{"formula": "La4RhSb (lanthanum rhodium antimonide)", "sg": "No. 15", "xc": "r2SCAN", "Re εr at 633 nm wavelength": -1.3, "imaginary dielectric function ε2(633 nm)": 16}
{"formula": "La2Ru12Si7 (lanthanum ruthenium silicide)", "sg": "No. 174", "xc": "r2SCAN", "Re εr at 633 nm wavelength": 1.4, "imaginary dielectric function ε2(633 nm)": 25}
{"formula": "intermetallic SrCa2", "sg": "No. 164", "xc": "r2SCAN", "Re εr at 633 nm wavelength": -9.1, "imaginary dielectric function ε2(633 nm)": 4.4}
{"formula": "intermetallic Zr2Ni3", "sg": "No. 64", "xc": "r2SCAN", "Re εr at 633 nm wavelength": -7.4, "imaginary dielectric function ε2(633 nm)": 31}
{"formula": "Ga3Ge", "sg": "P63/mmc", "xc": "r2SCAN", "Re εr at 633 nm wavelength": -62, "imaginary dielectric function ε2(633 nm)": 18}
{"formula": "intermetallic Ca3ZnAl4", "sg": "No. 59", "xc": "r2SCAN", "Re εr at 633 nm wavelength": -1.6, "imaginary dielectric function ε2(633 nm)": 23}
{"formula": "intermetallic La2Rh3AuSn4", "sg": "No. 115", "xc": "r2SCAN", "Re εr at 633 nm wavelength": -1.2, "imaginary dielectric function ε2(633 nm)": 12}
{"formula": "LaMg6Cu2", "sg": "P4/mmm", "xc": "r2SCAN", "Re εr at 633 nm wavelength": -20, "imaginary dielectric function ε2(633 nm)": 19}
{"formula": "intermetallic LaMgAgZn", "sg": "No. 216", "xc": "r2SCAN", "Re εr at 633 nm wavelength": -10, "imaginary dielectric function ε2(633 nm)": 16}
{"formula": "CaY4Te5", "sg": "I4/m", "xc": "r²SCAN+rVV10", "Re εr at 633 nm wavelength": -0.51, "imaginary dielectric function ε2(633 nm)": 2.3}
{"formula": "SrPdRuO6", "sg": "P312", "xc": "r2SCAN", "Re εr at 633 nm wavelength": 4.5, "imaginary dielectric function ε2(633 nm)": 6.8}
{"formula": "YPt3Sn", "sg": "I4mm", "xc": "r2SCAN", "Re εr at 633 nm wavelength": 0.67, "imaginary dielectric function ε2(633 nm)": 23}
{"formula": "Mg2RhGe2 (magnesium rhodium germanide)", "sg": "No. 127", "xc": "r2SCAN", "Re εr at 633 nm wavelength": 11, "imaginary dielectric function ε2(633 nm)": 16}
{"formula": "La2C", "sg": "R-3m", "xc": "r²SCAN+rVV10", "Re εr at 633 nm wavelength": 10, "imaginary dielectric function ε2(633 nm)": 19}
{"formula": "Pt6B (platinum boride)", "sg": "No. 15", "xc": "r2SCAN", "Re εr at 633 nm wavelength": -15, "imaginary dielectric function ε2(633 nm)": 18}
{"formula": "Sr2Ga3Si (strontium gallium silicide)", "sg": "No. 187", "xc": "r2SCAN", "Re εr at 633 nm wavelength": 7.3, "imaginary dielectric function ε2(633 nm)": 8.7}